formula & space group & theory & spin splitting of the valence band [meV] & spin-splitting coefficient α$_{VB}$ [eV Å] & conduction band spin-splitting energy [meV] & spin-splitting strength α in the conduction band [eV Å] \\
\hline
As2CuK4Rb & P63/mmc & r²SCAN + SOC & 0.00 & 0.00 & 0.00 & 0.00 \\
C$_{3}$H$_{10}$NO$_{5}$P & P2$_{1}$/c, monoclinic & r²SCAN + SOC & 0.00 & 0.00 & 0.00 & 0.00 \\